Simulation summary

formula & symmetry & case & method & remark & result \\
\hline
LaIn2BiSe4 & P2/m, no. 10 & - & M06-2X & - & calculated largest energy gap near the Fermi level 2.386 eV; calculated energy gap between occupied and unoccupied states 2.386 eV \\
Ti4InBiN2(11-20) surface & P-6m2, no. 187 & thickness t = 4.8 Å & PBEsol & - & surface energy 1.59 J/m² \\
NbTi2C3 & P-3m1 & (10-10) surface, 5.3 Å film & r²SCAN & - & average nearest-neighbor distance ⟨d_NN⟩ 2.004 angstrom; slab thickness between the outermost nuclei 4.182 angstrom; separation of the closest pair of atoms 1.981 angstrom \\
Ta4MoCr(110) surface & P4/mmm, no. 123 & thickness t = 4.5 Å & r²SCAN & - & surface energy 2.79 J/m² \\
CaRhNiSi2 & I-4m2, no. 119 & - & MACE-MPA-0 (machine-learned potential) & - & bulk modulus K 94 GPa \\
Ti3Pd4 & R-3, no. 148 & - & r²SCAN & - & cell parameter a 11.82 angstrom; c lattice constant 5.395 angstrom \\
RbLiZnO2 & C2/m, no. 12 & point defect Au_{Zn}, sublattice concentration 1/6 & PET-OMat-S (machine-learned potential) & - & ΔE_sub 3.33 eV \\
NaHgBiF6 & P3 & neutral H interstitial, 27-atom cell, from the pure elements & LDA & doubtful: it includes the strain energy of another functional's geometry & defect formation energy 0.18 eV \\
Sc3CoCu2(110) surface & P4/mmm, no. 123 & thickness t = 8.9 Å & HSE06 & - & average DOS within approximately ±0.2 eV of the Fermi level 0.547 states/eV per atom; spin polarization around the Fermi energy 2.26 %; largest local magnetic moment (spin contribution) 1.714 μ_B \\
KZrF5 & Immm & (001) surface, 4.6 Å film & vdW-DF2 & - & calculated bandgap energy 5.92 eV \\
V11Ru & Immm & (001) surface, 12.5 Å film & r²SCAN & - & average nearest-neighbor distance ⟨d_NN⟩ 2.503 angstrom; slab thickness between the outermost nuclei 10.42 angstrom; separation of the closest pair of atoms 2.457 angstrom \\
MnFe3 & I4/mmm, no. 139 & - & PBEsol & doubtful & net magnetization 0.11 Bohr magnetons per atom \\